Simulation summary

Calculations on a Cl atom (bonded to Si, and to W of the surface; one of 2 alike) of intact adsorbed Si(nPr)Cl3 on bare W(110) (coverage 0.88 per nm²) with RPBE ΔSCF on r2SCAN+rVV10 geometries (remark: its lab check passed, but had no case like this; at best metastable, as a reacted form is lower) yield a binding energy of the Cl 2p3/2 photoemission line (zero at the Fermi level, calibrated using one measured line) of 200.44 eV.
Calculations on a Cl atom (in Cl2Si; bonded to Si; one of 2 alike) of reacted SiCl2 (turned into CH3Cl2Si (with CH3 from the slab, on Si)) on SiO₂(101) (α-cristobalite, OSiMe3: 2.4 nm⁻², OH: 2.4 nm⁻²) (areal coverage of 0.61 per square nanometer) with HSE06 ΔSCF on r2SCAN+rVV10 geometries (remark: its lab check passed, but had no case like this; one of several forms of this termination; other products may be lower) yield a binding energy E_b of the chlorine 2p3/2 level with respect to the vacuum level of the surface without adsorbates (calibrated to one measured line) of 204.29 eV.